DFT results

Task: estimate the DFT code and PySCF (periodic CASCI) result for Rb2GeF6:Mn⁴⁺ at 7 GPa.
Answer: ⁴A_2g → ²E_g excitation energy 1.797 eV, Stokes shift (4T2) 0.405 eV and optical emission energy 1.797 eV

Q: What does VASP and PySCF (embedded CASSCF) give for Cs2KScF6:Cr3+ (1 GPa)?
A: The ⁴A_2g → ²E_g excitation energy is 2.445 eV, the Stokes shift (4T2) is 0.320 eV and the optical emission energy is 1.440 eV.

Q: What does our DFT code and PySCF (periodic CASCI) give for Mo³⁺ in Cs2KInCl6?
A: The ⁴A_2g → ²E_g excitation energy is 1.205 eV, the ⁴T_2 absorption energy is 2.621 eV, the Stokes shift (4T2) is 0.626 eV and the optical emission energy is 1.205 eV.

Q: What does embedded-cluster CASCI(3,5) on r²SCAN orbitals give for Cs2LiInCl6:Mo3+ (7 GPa)?
A: The ⁴A_2g → ²E_g excitation energy is 1.213 eV, the Stokes shift (4T2) is 0.511 eV and the optical emission energy is 1.213 eV.

Task: estimate the DFT code and PySCF (periodic CASCI) result for Cs2NaInCl6:Cr3+ (2 GPa).
Answer: ⁴A_2g → ²E_g excitation energy 1.672 eV, ⁴T_2 absorption energy 1.448 eV and optical emission energy 1.102 eV

Task: estimate the VASP and PySCF (embedded CASSCF) result for Cs2NaYF6:Cr3+ (8 GPa).
Answer: ⁴A_2g → ²E_g excitation energy 2.441 eV, ⁴T_2 absorption energy 1.822 eV and optical emission energy 1.493 eV

Task: estimate the embedded-cluster CASCI(3,5) on r²SCAN orbitals result for Rb2NaGaF6:Cr³⁺ at 3 GPa.
Answer: ⁴A_2g → ²E_g excitation energy 1.967 eV, ⁴T_2 absorption energy 1.780 eV and optical emission energy 1.452 eV

Q: What does VASP and PySCF (embedded CASSCF) give for Rb2KAlF6:Cr³⁺ at 7 GPa?
A: The ⁴A_2g → ²E_g excitation energy is 2.443 eV, the Stokes shift (4T2) is 0.273 eV and the optical emission energy is 1.804 eV.